Hf₃AlN in Cmcm, Co on the Al site, 1 in 6
functional: GGA-PBEsol
substitution energy E_sub: 0.61 eV